compound  system  theory  remark  ¹⁷O quadrupolar coupling constant C_Q [MHz]  η (EFG)
amorphous InGaZnO4 (a-InGaZnO4)  O atom (bonded to 3 In and 1 Zn; 2.95 Å from the defect) at an O vacancy holding one H (charge -1; as H on metal; the missing O was bonded to 1 In, 1 Ga and 1 Zn; nearest metals Zn at 2.0 Å, In at 2.1 Å, Ga at 2.2 Å, Ga at 2.6 Å and Ga at 2.9 Å)  DFT-r2SCAN  such values missed their lab check; a learned potential made the glass; it may ionize in a larger cell; metals trap two of the electrons, and in HSE06 such forms are almost never as stable as charge +1; the sign means little, as η is near 1  -2.34  0.94